According to r2SCAN+rVV10, an antiparallel bilayer of MoGe2N4 sliding from AbBcBbA BaAcAaB to AbBcBbA CbBaBbC stacking (site order: bottom to top, uppercase = anion) has a lattice constant (fixed at the monolayer value) of 2.996 Å. According to PBEsol ΔSCF on r2SCAN+rVV10 geometries, an O atom (bonded to H and C, and to La of the surface; donating an H bond to O) of intact adsorbed hexafluoroacetylacetone (enol) on hydroxylated hexagonal La2O3(0001), with 10.0 OH per nm² (coverage 0.83 per nm²) (remark: not checked against measurements; one of several forms of this termination; the surface is metastable, as it has a lower form; a bond of the surface opens; a little less sure, as it converged slowly) has a core-electron binding-energy shift of O 1s relative to O bonded to H and C in Hhfac vapour of -4.20 eV. According to r2SCAN+rVV10//rev-vdW-DF2, the reaction Ru(dmpd)2* + H* → Ru(dmpd)* + Hdmpd* on Ru(0001) (Hdmpd: 2,4-dimethyl-1,3-pentadiene, dmpd: 2,4-dimethylpentadienyl) (remark: the same calculation in rev-vdW-DF2 missed its lab check; the path may rise further; the barrier may be far too high, as the path may not begin at the reactant's lowest pose; only an estimate, as no saddle converged) has a ΔE‡ from the separately adsorbed reactants of 0.62 eV. At the r2SCAN+rVV10 level, monolayer TiOI2 in the NbOI2 structure (with the ferroelectric distortion removed, ferroelectric-phase lattice kept) (remark: not checked against measurements) shows an energy referenced to the polar configuration of 191.27 meV per 8-atom cell. According to DFT (r2SCAN), a Fe interstitial in zinc-blende GaAs (F-43m) (N↑ − N↓ equivalent to 4 μB at q = +2 and 3 μB at q = +1, higher-lying local minimum at q = +1) (remark: from an extrapolated curve; such barriers missed their lab check, and real ones can be far lower) has a height of the crossing point above the initial-state minimum in the configuration coordinate diagram, electron capture at q = +2 of 0.85 eV and a classical activation energy for hole capture at charge +1, from the CC diagram of 0.00 eV. At the DFT (r2SCAN) level, a Ga atom (bonded to 4 O; 2.49 Å from the defect) at interstitial H (charge +1; as a hydroxyl; nearest metals Ga at 2.5 Å, In at 2.6 Å, In at 2.6 Å, In at 2.9 Å and In at 3.1 Å) in amorphous In-Ga-Zn-O (In:Ga:Zn = 5:1:3) (remark: such values missed their lab check; a learned potential made the glass; the sign means little, as η is near 1) shows a ⁷¹Ga quadrupole coupling constant (C_Q) of 19.6 MHz and an EFG asymmetry parameter η of 0.99. At the DFT (r2SCAN) level, an interstitial H atom near the interface of SiO2 with GaN(1-100) (amorphous SiO2 layer, 0.1 Å away from interface 1, bonded to 1 nitrogen atom(s) when the charge is +1 and 1 when it is -1) (remark: one site in one model; shallow levels aren't counted; the H stays a proton, with its electrons on the stack's own atoms; its depth differs with its charge) shows an equilibrium charge state with E_F = E_VBM of GaN of 1 e and a stable charge state for the Fermi level at the GaN conduction band minimum of 0.00 e. According to DFT (PBEsol), the band of the Si-H stretch of SiH bonded to three Si (one mode per cell) at the reacting site after the step AsH3(g) → AsH2* + H* (at an adatom and the nearest rest atom (bare Si and bare Si)) on clean Si(111)-2×2 with adatoms (1.5 nm² cell) (remark: the product may have lower forms) has an average length of the stretching bonds of 1.508 Å. At the PBEsol on rescaled r2SCAN geometries level, a S interstitial in hexagonal TaSi2 (P6222) (lowest-energy site, S referenced to H2S with H2 as by-product) (remark: not checked against measurements) shows a solution energy without ZPE correction of 5.07 eV and a solution energy including r2SCAN zero-point energy of 5.00 eV. At the PBEsol on r2SCAN+rVV10 geometries level, a substrate-free (100) film of beta-Ga2O3 (C2/m) made up of 6 cationic layers (indexing cell 12.2 × 3.0 × 5.8 Å, 2×1 surface supercell, bare faces, 2 Zn-for-Ga and 1 O vacancy per 35 Å² cell, centrally placed dopants) (remark: not checked against measurements) shows a solution energy (taking up wurtzite ZnO and giving off β-Ga2O3) of 0.796 eV per Zn and a magnitude of the doping-induced change in the vacuum-level step of 0.11 eV. At the r2SCAN+rVV10 level, a 3-atom Re cluster on bare MgO(100) (lowest flat-lying form) (remark: the program warned about an electronic state; the flat form isn't level) shows a min. d(Re–Re), intracluster of 2.21 Å, a nearest-neighbour distance to surface O of 2.01 Å, a total Bader charge of the cluster of -0.39 e, a net spin magnetisation of the cluster by Hirshfeld partitioning of 2.7 μ_B and a cluster/support interaction energy with the isolated cluster kept at its adsorbed geometry (positive for attraction) of 3.55 eV. According to r2SCAN+rVV10, the reaction HF(g) → HF(surface, split or whole) on initially bare tetragonal SrTiO3(001), TiO2-ended, after adsorbing 0.8 HF per nm² (1.21 nm² cell) (remark: not checked against measurements) has a coverage-averaged reaction energy, 0 → this coverage of -2.10 eV. At the transition-state theory on r2SCAN+rVV10 level, an isolated Ti adatom on Al(111) under 3% biaxial tensile strain (remark: not checked against measurements) shows a hopping rate per path in the easiest direction at 25 °C of 2.4e+09 s⁻¹, a hopping rate per path in the easiest direction at 100 °C of 1e+10 s⁻¹, a hopping rate per path in the easiest direction at 250 °C of 5.5e+10 s⁻¹ and a hopping rate per path in the easiest direction at 400 °C of 1.4e+11 s⁻¹. At the optB88-vdW//rev-vdW-DF2 level, Ni(iPr-dad)2 adsorbed on Ni/Si-terminated NiSi(111) precovered with 3.9 I per nm² (1.54 nm² cell, iPr-dad: 1,4-diisopropyl-1,4-diazabutadiene) (remark: the same calculation in rev-vdW-DF2 missed its lab check on clean surfaces; it binds differently on the clean surface) shows an adsorption energy relative to that on the clean surface (positive = destabilized) of 0.49 eV. At the HISS level, Mo_Al near the amorphous Al2O3/MoS2 monolayer heterointerface (2.0 Å into the amorphous Al2O3 from interface 1, at a site bonded to 4 O, Fermi level at the VBM of monolayer MoS2, against bcc Mo and fcc Al) (remark: one site in one model; not converged with the cell's size; a hybrid's energy for a metal is a doubtful reference; not checked against measurements) shows an E_form(q = +1) of 1.81 eV. At the RPBE ΔSCF on r2SCAN+rVV10 geometries level, a surface Ta atom (bonded to 5 N, and to C of the adsorbate; 0.6 Å below the adsorbate-free surface's top heavy atom; one of 2 alike) beside intact adsorbed thiophene on clean, distorted cubic TaN(100) surface (adsorbate coverage of 0.65 per nm²) (remark: its lab check passed, but had no case like this; the thin slab distorts; the surface is metastable, as it has a lower form; the slab is probably too thin, so it may be 0.4 eV off) shows a Ta 4f7/2 CLS relative to the substrate component of -0.21 eV. According to HSE06 on r2SCAN geometries, an O atom (bonded to 2 In and 2 Zn at 2.00 to 2.19 Å) in amorphous In-Zn oxide (In:Zn = 2:1) (defect-free, quenched sample 5) (remark: such values missed their lab check; a learned potential made the glass) has a C_Q (e²qQ/h) of ¹⁷O of 2.82 MHz. At the LAK on r2SCAN geometries level, an O atom (neighbours Zn at 1.98 Å (which has 4 O), Zn at 2.05 Å (4 O), Zn at 2.05 Å (4 O), In at 2.22 Å (5 O); 2.46 Å from the defect) at an O vacancy (charge +2; the missing O was bonded to 1 In and 3 Zn; nearest metals Zn at 2.2 Å, In at 2.3 Å, Zn at 2.3 Å, Zn at 2.5 Å and Zn at 3.3 Å) in amorphous In-Zn oxide (In:Zn = 1:5) (remark: such values missed their lab check; a learned potential made the glass) shows a C_Q (e²qQ/h) of ¹⁷O of -1.22 MHz and an EFG asymmetry parameter η of 0.73. According to PBEsol on rescaled r2SCAN geometries, He trapped at a vacancy of Si in TiSi (Pnma) (He next to 3 Ti, including the vacancy's formation, He taken from He gas, removed Si referred to the pure element) (remark: not checked against measurements) has a solution energy without ZPE correction of 3.92 eV and a solution energy including r2SCAN zero-point energy of 4.00 eV. According to LAK ΔSCF on r2SCAN geometries, an O atom (neighbours Ga at 1.83 Å (which has 4 O), Ga at 1.93 Å (5 O), In at 2.30 Å (5 O), In at 2.58 Å (7 O)) in amorphous In-Ga-Zn-O (In:Ga:Zn = 2:1:2) (defect-free, melt-quenched sample 5) (remark: not checked against measurements; a learned potential made the glass) has a core-electron binding energy shift ΔCEBE of O 1s from the O mean in the defect-free film of 0.41 eV. According to ωB97X-D3(BJ), the protolysis reaction ReCl5(g) + (CH3)3CNH2(g) → Re((CH3)3CNH)Cl4(g) + HCl(g) has a r_Re–N (new bond in product 1) of 1.84 Å, a Mayer's bond order for the new rhenium-nitrogen bond in the first-listed product of 1.45, a Hirshfeld partial charge on the Re atom of the first product of 0.49 e, a length of the newly formed H–Cl bond in the second product of 1.28 Å and a Mayer bond order (MBO) of the newly formed H–Cl bond in the second product of 0.99. According to RPBE//r2SCAN+rVV10, the etch step *OH + *OH → *O + H2O(g) (H2O forming from OH and a neighbouring OH; once the site has reacted with 2 HCl) on adsorbate-free bixbyite In2O3(111) (lateral cell size: 1.78 nm²) (remark: not checked against measurements; the initial surface may have a lower form) has an activation energy E_a of 1.36 eV. At the binary-encounter-Bethe (BEB) theory on G0W0 levels//ωB97X-D3(BJ) level, gaseous Cr(CO)4(SMe2) (name: tetracarbonyl(dimethyl sulfide)chromium) (remark: not checked against measurements) shows a total electron impact ionisation cross-section at 8 eV of 0.245 Å², a total electron impact ionisation cross-section at 10 eV of 0.992 Å², a total electron impact ionisation cross-section at 12 eV of 1.91 Å², a total electron impact ionisation cross-section at 15 eV of 3.63 Å², a total electron impact ionisation cross-section at 20 eV of 8.91 Å² and a total electron impact ionisation cross-section at 30 eV of 17.2 Å². According to ωB97M-V//ωB97X-D3(BJ), the gas-phase dissociative ionization e⁻ + Y(NEtMe)2(OH) → Y(NEtMe)2 + OH⁺ + 2 e⁻ (remark: not checked against measurements) has a thermochemical threshold at 0 K of 18.47 eV.